{"compound": "underdense amorphous InGaZnO₄ of density 5.24 g/cm³", "system": "Zn atom (bonded to 4 O at 1.87 to 2.10 Å), defect-free, quenched sample 6", "method": "LAK on r2SCAN geometries", "remark": "such values missed their lab check; a learned potential made the glass; the sign means little, as η is near 1", "⁶⁷Zn C_Q [MHz]": 30.3}